Simulation summary

Calculations on boron at the Σ9 (221)[1-10] symmetric tilt grain boundary in bcc tungsten (one solute atom per 0.90 nm²) with DFT (PBEsol) (remark: the same calculation in r2SCAN missed its lab check) yield a segregation energy at the most stable site, relative to an interstitial site in bulk W (negative = favorable segregation) of -3.55 eV.